DFT results

The (110) surface plane of ordered GaSb0.75As0.25 (No. 121) was studied in r2SCAN, where its surface energy γ equals 0.6 J/m². Within r2SCAN, an interstitial H atom (H(i)) in GaTa3C (No. 63) is found to have a H binding energy (one added atom) of 0.10 eV, a relaxation volume of one H interstitial of 1.5 Å³ and a change in total magnetization of the cell upon insertion of one H atom of 0.00 Bohr magnetons. The (001) surface plane of AlYC (No. 63) was studied in r2SCAN, where its surface energy γ equals 1.3 J/m². KNaMg2Si4O10F2 (C2/m) was studied in r2SCAN+U, scaled to measurement, where its Eem(Mn²⁺) from r²SCAN+U equals 1.79 eV. CdSnF6 (R-3) was studied in HSE06, where its calculated band gap equals 6.3 eV. Within G₀W₀@r2SCAN, with the vacuum from r2SCAN, the (0001) surface plane of WHo6O12 (No. 148) (remark: 4f levels left out) is found to have an EA (G0W0) of 2.56 eV and a G0W0 ionization potential of the most stable surface of 7.65 eV. Within HSE06, SnZn2O4 (No. 91) is found to have a calculated Eg^dir of 3.28 eV and a crystal density of 6.40 g/cm3. In the lab, SnZn2O4 (spinel, Fd-3m) shows a density of 6.393 g/cm³ (X-ray density). Y2CN3Br (No. 65) was studied in PBEsol with ACBN0's U's, where its average p-shell U value of the most electronegative anion from the ACBN0 functional equals 4.1 eV. HgGd2 (No. 139) was studied in r2SCAN, where its net magnetization equals 5.4 Bohr magnetons per atom. Within r2SCAN+rVV10, AgAlTeSe (I212121) is found to have a ΔHf of -0.5 eV atom⁻¹. Ca3TeO6 (P21/c) was studied in r2SCAN+rVV10, where its self-trapped electron level depth equals 2.52 eV, its self-trapping energy of the electron polaron equals 0.98 eV and its self-trapping energy EST of an electron polaron on a metal or metalloid atom equals 0.98 eV. B-site Ni (Ni(B)) in c-BN was studied in r2SCAN, against HSE06's band edges, where its position of the defect's donor level below E_CBM equals 4.98 eV, its defect acceptor level above the valence band edge equals 3.15 eV, its distance of the deepest charge transition level from the closer band edge equals 2.65 eV, its peak emission energy Eem of the defect equals 2.68 eV and its classical capture barrier height in the configuration coordinate diagram equals 3.82 eV. MoLa6O12 (No. 148) was studied in r2SCAN+rVV10, where its net magnetization equals 0.0 Bohr magnetons per atom. CrGeS3 (No. 148) was studied in r2SCAN+rVV10, where its bulk modulus B equals 43 GPa. Ag3Sn2Si3P6 (I-43m) was studied in HSE06, where its calculated Eg^dir equals 0.55 eV. SrAlSiN3 (Pmc21) was studied in r2SCAN+U, at the excited state's structure, where its Ce³⁺ 5d level depth below the CBM equals 1.55 eV. AlZn2AgSe4 (No. 121) was studied in DD-RSH-CAM with spin-orbit coupling, where its calculated Eg^dir − Eg (DD-RSH-CAM) equals 0.00 eV. Within r2SCAN+rVV10, CdCuAgSiSe4 (No. 82) is found to have a ΔHf of -0.4 eV atom⁻¹. Within r2SCANh, Al7In24SbN32 (No. 1) is found to have a ΔHf of -0.3 eV atom⁻¹. BaAlF5 (P212121) was studied in r2SCAN, where its ΔHf equals -4.1 eV atom⁻¹. Within r2SCAN+rVV10, interstitial S in wurtzite CdTe (P63mc) is found to have a S binding energy (one added atom) of -0.89 eV, a relaxation volume of one S interstitial of 14.0 Å³ and a change in total magnetization of the cell upon insertion of one S atom of 0.00 Bohr magnetons. Within r2SCAN+rVV10, Ba4InSbO8 (Cmmm) is found to have a crystal density of 6.60 g/cm3, a decomposition energy ΔEd (compound minus competing phases) of -52 meV/atom and an atomization energy per atom of 5.27 eV atom⁻¹. Within r2SCAN+rVV10, the (100) surface plane of BaSb2 (No. 11) is found to have a surface energy γ of 0.5 J/m². Within r2SCAN+rVV10, ScCaSb (No. 139) is found to have a ΔHf of -1.0 eV atom⁻¹.